DFT results

formula  space group  system  method  remark  result
Li2ZnCdP2  P-4m2  +2% uniaxial strain along [100], other dimensions held  DFT-PBE  -  average nearest-neighbor distance 2.557 Å; distance from zinc to the closest atom in its first coordination shell 2.512 Å; longest center-to-vertex distance in the Zn coordination polyhedron 2.547 Å
ordered VS0.5Se1.5  -  nanosheet, at the lattice parameters of W2SSe3  DFT-PBEsol  -  average nearest-neighbor distance 2.400 Å; height difference Δz between the highest and lowest atoms 3.245 Å; average V-site bond length (6 nearest neighbors) 2.438 Å
lithium titanium tungsten oxide (Li2TiWO6)  R3  at the lattice parameters of Li2HfWO6  DFT-PBE  -  average nearest-neighbor distance 1.908 Å; average Ti-site bond length (6 nearest neighbors) 2.037 Å
ilmenite-type MnNiO3  -  +4.5% [1-100] uniaxial strain, lateral dimensions fixed  DFT-PBE  not the ground state  average nearest-neighbor distance 1.960 Å; distance from manganese to the closest atom in its first coordination shell 1.934 Å; longest center-to-vertex distance in the Mn coordination polyhedron 1.975 Å
In4AsSb3  R3m  on the lattice of Ga4AsSb3  DFT-PBEsol  -  average nearest-neighbor distance 2.583 Å; average In-site bond length (4 nearest neighbors) 2.604 Å
GaO4P  I-4  +3.6% [110] uniaxial strain, lateral dimensions fixed  DFT (r2SCAN)  -  average nearest-neighbor distance 1.580 Å; distance from phosphorus to the closest atom in its first coordination shell 1.530 Å; longest center-to-vertex distance in the P coordination polyhedron 1.533 Å
calcium palladium phosphide (CaPd2P2)  I4/mmm  at the lattice parameters of CaPd2As2  DFT-PBE  -  average nearest-neighbor distance 2.635 Å; average P-site bond length (5 nearest neighbors) 2.536 Å
titanium chromium nitride (TiCrN2)  P-3m1  (0001) biaxial strain, ε∥ = +1%, ε⊥ = 0  DFT-PBEsol  -  average nearest-neighbor distance 2.071 Å; distance from titanium to the closest atom in its first coordination shell 2.094 Å; longest center-to-vertex distance in the Ti coordination polyhedron 2.116 Å
lanthanum platinum titanium sulfide (La2PtTiS6)  Fm-3m  at the lattice parameters of La2NiTiS6  DFT-PBEsol  -  average nearest-neighbor distance 2.473 Å; average Pt-site bond length (6 nearest neighbors) 2.293 Å
BaB2ZrO6  R-3  -3% biaxial strain in the (0001) plane, other dimensions held  DFT-PBEsol  -  average nearest-neighbor distance 1.562 Å; distance from zirconium to the closest atom in its first coordination shell 2.052 Å; longest center-to-vertex distance in the Zr coordination polyhedron 2.052 Å
rutile O2Ti  P4_2/mnm  under +3% shear between [001] and [100]  DFT-PBEsol  -  average nearest-neighbor distance 1.935 Å; distance from titanium to the closest atom in its first coordination shell 1.935 Å; longest center-to-vertex distance in the Ti coordination polyhedron 1.978 Å
titanium niobium nitride (Ti2NbN3)  P-3m1  (0001) biaxial strain, ε∥ = +2.4%, ε⊥ = 0  DFT-PBEsol  -  average nearest-neighbor distance 2.152 Å; distance from nitrogen to the closest atom in its first coordination shell 2.137 Å; longest center-to-vertex distance in the N coordination polyhedron 2.210 Å
NiMn2SnO6  R3  +3% biaxial strain in the (0001) plane, other dimensions held  DFT-PBE  -  average nearest-neighbor distance 2.037 Å; distance from oxygen to the closest atom in its first coordination shell 1.994 Å; longest center-to-vertex distance in the O coordination polyhedron 2.243 Å
BaPbZr2O6  Pmm2  -  DFT (LDA)  doubtful  average nearest-neighbor distance 2.153 Å; distance from barium to the closest atom in its first coordination shell 2.830 Å
sodium lithium tantalum oxide (NaLiTa2O4)  P-3m1  (0001) biaxial strain, ε∥ = +1.6%, ε⊥ = 0  DFT-PBE  -  average nearest-neighbor distance 2.195 Å; distance from tantalum to the closest atom in its first coordination shell 2.172 Å; longest center-to-vertex distance in the Ta coordination polyhedron 2.176 Å
GeSb2Te4  -  nanosheet  rev-vdW-DF2  -  average nearest-neighbor distance 2.982 Å; height difference Δz between the highest and lowest atoms 11.11 Å; unit-cell parameter a 4.244 Å; average first-shell bond length around the Te site 3.040 Å
S4Se2V3  P-3m1  +1.5% [11-20] uniaxial strain, lateral dimensions fixed  PBE+D3(BJ)  -  average nearest-neighbor distance 2.368 Å; distance from vanadium to the closest atom in its first coordination shell 2.327 Å; longest center-to-vertex distance in the V coordination polyhedron 2.485 Å
intermetallic Pd2AgLi  Fm-3m  at the lattice parameters of Pd2AgCu  DFT-PBEsol  -  average nearest-neighbor distance 2.654 Å; average Li-site bond length (8 nearest neighbors) 2.654 Å
Ge2InSbTe5  Cm  at the lattice parameters of Ge2BiSbTe5  DFT (r2SCAN)  -  average nearest-neighbor distance 2.802 Å; average In-site bond length (6 nearest neighbors) 3.058 Å
Ti3SiO8  C2/m  on the lattice of Sn3SiO8  DFT-PBE  -  average nearest-neighbor distance 1.946 Å; average Ti-site bond length (6 nearest neighbors) 2.051 Å
ordered HgSe0.5Te0.5  R3m  at the lattice parameters of Cd2SeTe  DFT-PBE  -  average nearest-neighbor distance 2.733 Å; average Hg-site bond length (4 nearest neighbors) 2.778 Å
dolomite-type BaB2TiO6  R-3  +3% uniaxial strain along [0001], other dimensions held  DFT-PBEsol  -  average nearest-neighbor distance 1.576 Å; distance from oxygen to the closest atom in its first coordination shell 1.379 Å; longest center-to-vertex distance in the O coordination polyhedron 1.379 Å
lanthanum yttrium aluminum oxide (LaYAl2O6)  P4/mmm  under +0.75% shear between [110] and [001]  DFT-PBE  -  average nearest-neighbor distance 2.036 Å; distance from lanthanum to the closest atom in its first coordination shell 2.667 Å; longest center-to-vertex distance in the La coordination polyhedron 2.696 Å
zirconium vanadium sulfide (ZrVS4)  P-6m2  at the lattice parameters of ZrMoS4  PBE+D3(BJ)  -  average nearest-neighbor distance 2.465 Å; average V-site bond length (6 nearest neighbors) 2.406 Å
intermetallic AgIn  P-3m1  (0001) biaxial strain, ε∥ = +3%, ε⊥ = 0  DFT (r2SCAN)  -  average nearest-neighbor distance 2.934 Å; distance from silver to the closest atom in its first coordination shell 2.860 Å; longest center-to-vertex distance in the Ag coordination polyhedron 3.300 Å
MoSe2  -  sheet, +2.4% uniaxial strain in its plane, at right angles to a shortest lattice vector  DFT-PBE  -  average nearest-neighbor distance 2.543 Å; height difference Δz between the highest and lowest atoms 3.317 Å; distance from selenium to the closest atom in its first coordination shell 2.543 Å; longest center-to-vertex distance in the Se coordination polyhedron 2.563 Å; in-plane transverse strain -0.494 %
tungsten molybdenum nitride (W6MoN7)  Cm  +1% [010] uniaxial strain, lateral dimensions fixed  DFT-PBE  -  average nearest-neighbor distance 2.183 Å; distance from nitrogen to the closest atom in its first coordination shell 2.149 Å; longest center-to-vertex distance in the N coordination polyhedron 2.259 Å
intermetallic Ag3Cu2NiSn2  Pm  (001) biaxial strain, ε∥ = +4.5%, ε⊥ = 0  DFT-PBEsol  -  average nearest-neighbor distance 2.708 Å; distance from nickel to the closest atom in its first coordination shell 2.612 Å; longest center-to-vertex distance in the Ni coordination polyhedron 3.385 Å
hafnium platinum sulfide (HfPtS4)  P2/m  at the lattice parameters of HfPtSe4  PBE+D3(BJ)  -  average nearest-neighbor distance 2.469 Å; average S-site bond length (3 nearest neighbors) 2.512 Å
palladium chromium oxide (PdCrO2)  C2/m  +3% [010] uniaxial strain, lateral dimensions fixed  DFT (LDA)  -  average nearest-neighbor distance 1.949 Å; distance from chromium to the closest atom in its first coordination shell 1.934 Å; longest center-to-vertex distance in the Cr coordination polyhedron 1.953 Å
ZrMoCN  P-3m1  +3% biaxial strain in the (0001) plane, other dimensions held  DFT-PBEsol  -  average nearest-neighbor distance 2.261 Å; distance from zirconium to the closest atom in its first coordination shell 2.346 Å; longest center-to-vertex distance in the Zr coordination polyhedron 2.390 Å
hafnium oxide (HfO2)  C2/m  (100) biaxial strain, ε∥ = +1.6%, ε⊥ = 0  DFT (r2SCAN)  -  average nearest-neighbor distance 2.004 Å; distance from oxygen to the closest atom in its first coordination shell 1.923 Å; longest center-to-vertex distance in the O coordination polyhedron 2.257 Å